Simulation summary

formula & symmetry & functional & result \\
\hline
Ba4 O12 Sn3 V1 & I4/mmm, no. 139 & r²SCAN+U & in-plane electron effective mass m*ab 13 mₑ; electron effective mass along the c axis 6.2 mₑ \\
HfNbIn2 & P4/mmm & r2SCAN meta-GGA & Re(ε) at 633 nm 0.85; imaginary part of the dielectric function at 633 nm 17 \\
Au1 Ca1 La1 Pt1 & F-43m, no. 216 & r2SCAN meta-GGA & average Bader volume per Ca atom 13.5 Å^3; average Bader volume per La atom 21.3 Å^3; average Bader volume per Pt atom 31.3 Å^3; average Bader volume per Au atom 29.5 Å^3 \\
Cr1 Fe1 Ta2 & Cmcm, no. 63 & r2SCAN meta-GGA & absorption cross section per unit volume of a small sphere in water from 400 to 700 nm 11 μm²/μm³; absorption cross section per unit volume of a small sphere in water from 700 to 1350 nm 3.6 μm²/μm³ \\
Ge3 In6 Ir5 La7 & P-6, no. 174 & r2SCAN meta-GGA & density of states at the Fermi energy 0.77 per eV per atom \\
Ga3 Ti1 Zr5 & P63/mcm, no. 193 & r2SCAN meta-GGA & occupation n_4p per Ga atom 2.5; occupied Ga 4p band centre relative to EF -2.17 eV \\
InHfF5 & Immm & r²SCAN+rVV10 & atomic volume 16.4 Å3/atom \\
Ba2Au5Zn5 & Pmmm & r2SCAN meta-GGA & Bader partial charge averaged over Ba sites 1.27 e; Bader partial charge averaged over Au sites -0.73 e; Bader partial charge averaged over Zn sites 0.23 e \\
Cs1 I6 La1 Sn1 & P312, no. 149 & r²SCAN+rVV10 & hole effective mass in the ab plane 3.5 mₑ; hole effective mass along c 4.1 mₑ \\
SrAlVO5 & C2/c & r2SCAN meta-GGA & ΔE(VB1–VB2) 0.00 eV \\
Ho1 Na3 O7 Si2 & P63/m, no. 176 & r2SCAN meta-GGA & ΔE(VB1–VB2) 0.00 eV \\
C15H10ClFO & P-1, no. 2 & r²SCAN+rVV10 & average Bader volume per C atom 10.3 Å^3; average Bader volume per H atom 6.0 Å^3; average Bader volume per O atom 17.7 Å^3; average Bader volume per Cl atom 30.5 Å^3; average Bader volume per F atom 16.5 Å^3 \\
Ce2NCl2F & Ibam & r²SCAN+U & net magnetization 0.00 Bohr magnetons per atom \\
C2H14N2O6P2 & P21/c, no. 14 & r²SCAN+rVV10 & ΔHf -0.91 eV/atom \\
O10 U1 V3 & P-1, no. 2 & r²SCAN+U & ΔHf -2.61 eV/atom \\
B1 Bi2 Ti4 & I4/mcm, no. 140 & r2SCAN meta-GGA & net magnetization 0.00 Bohr magnetons per atom \\
Rh1 Te2 Ti6 & P-62m, no. 189 & r2SCAN meta-GGA & density of states at the Fermi energy 0.80 per eV per atom \\
borcarite (Ca4Mg[B4O6(OH)6](CO3)2) & - & r²SCAN+rVV10 & pressure derivative of the band gap 165 meV/GPa; theoretical ∂Eg/∂(ln V) -10.7 eV; theoretical rate of change of the minimum vertical gap with the natural logarithm of volume -9.77 eV; bulk modulus −V(∂P/∂V) 65.0 GPa \\
Ce1 Cu1 Fr1 S3 & Cmcm, no. 63 & r²SCAN+rVV10 shifted to the HSE06 gap & refractive index along the a axis at 589 nm 3.32; index of refraction for b-polarized light (589 nm) 2.42; index of refraction along c at a wavelength of 589 nm 3.45 \\
SrLa7Cu4Sn4O24 & Pm & r2SCAN meta-GGA & largest sphere-integrated spin magnetic moment 0.58 μB; average spin splitting in the highest 1 eV of occupied states 0.008 eV; avg. spin splitting (CBM to CBM + 1 eV) 0.008 eV; maximum current spin polarization 6 %; altermagnetic stabilisation energy, min E_other − min EAM 0.6 meV per magnetic atom \\
Ba2 Rh2 Si1 Sn1 & P4mm, no. 99 & r²SCAN+rVV10 & Re(ε) at 633 nm -0.13; imaginary part of the dielectric function at 633 nm 11 \\
Rh4 Ru1 Y5 & P4/mmm, no. 123 & r2SCAN meta-GGA & shear modulus μ 43.1 GPa; tensile modulus 115 GPa; Poisson's ratio 0.34; crystallographic density Dx 8.01 g/cc; bulk modulus −V(∂P/∂V) 118 GPa; A^U 0.09 \\
Np1 O3 Sr1 & Imma, no. 74 & r2SCAN meta-GGA & energy separation to the next valence band of the same spin 0.00 eV \\
Ag1 Cl6 Cs2 Sc1 & Fm-3m, no. 225 & r²SCAN+rVV10 & energy above the hull (EAH) 0.0 meV/atom; cohesion energy 3.86 eV/atom; crystallographic density Dx 3.75 g/cc \\